TPSS run on HfTeF2 (P4/mmm), (001)-plane biaxial strain: +2%, cell clamped out of plane finished: total energy per atom referenced to zero strain = 10.55 meV per atom, mean in-plane stress σ∥ (positive = tensile) = 4.003 GPa
PBEsol run on Pb2SeTe (R-3m) finished: volume per atom = 30.6 Å³ per atom
SevenNet-l3i5 (machine-learned potential) run on SiGe3 (P-4m2), (001)-plane biaxial strain: +1.2% finished: volume per atom = 23.1 Å³ per atom
HSE06 run on AlInScN3 (P3m1), uniaxially strained by +1.5% along [11-20], zero transverse strain finished: calculated band-gap energy = 2.45 eV
r2SCAN run on B3 AlP finished: average electron effective mass = 0.32 m_e
PBE run on LuY3La2O9 (Cm) finished: formation enthalpy = -3.48 eV per atom
GFN1-xTB (tight binding) run on Ge3Sn (P21/m), (001)-plane biaxial strain: +0.8% finished: volume per atom = 26.3 Å³ per atom
MACE-MPA-0 (machine-learned potential) run on GaScO3 (C2/c) finished: bulk modulus B0 = 111 GPa
r2SCAN run on Bi2Se2Te, sheet finished: calculated band-gap energy = 1.20 eV
PBEsol run on AlSc2Y2N5 (Cm), uniaxially strained by -3.6% along [100], zero transverse strain finished: total energy per atom referenced to zero strain = 20.19 meV per atom, σ_uniaxial (tensile > 0) = -15.41 GPa
PET-MAD-S 1.6 (machine-learned potential) run on Bi3Ni4Sb (P-6m2) finished: volume per atom = 18.8 Å³ per atom
PBE run on SnPbBa2O6 (P4/mmm), uniaxially strained by +1.5% along [100], zero transverse strain (remark: doubtful) finished: electronic DOS in a window of about ±0.2 eV centered on the Fermi energy = 0.069 states/eV per atom